Sc2SeP (space group R3m) | DFT-HSE06 | formation energy: -1.77 eV per atom
LaPt2Ge2 (space group I4/mmm), keeping the LaNi2Ge2 lattice | DFT-PBEsol | density of states within about 0.2 eV of the Fermi level: 0.642 states/eV per atom | Drude plasma energy (mean over directions): 5.032 eV | Drude plasma energy (in the basal plane): 4.472 eV | Drude plasma energy (along c): 5.997 eV | resistivity times mean free path, ρλ (mean over directions): 11.04 10⁻¹⁶ Ω m² | resistivity times mean free path, ρλ (in the basal plane): 12.42 10⁻¹⁶ Ω m²
ordered In0.5Ga0.5P (space group P-4m2), periodic 4/4 multilayer | DFT-r2SCAN | mean lattice thermal conductivity at 300 K: 29.36 W/(m K) | lattice thermal conductivity across the c axis at 300 K: 33.41 W/(m K) | lattice thermal conductivity along the c axis at 300 K: 21.25 W/(m K) | mean lattice thermal conductivity at 300 K with a single isotope of each element: 30.04 W/(m K)
Ti2PtNiAl2 (space group P-6m2) | DFT-PBEsol | lowest optical phonon at the zone centre (negative if imaginary): 59.52 cm⁻¹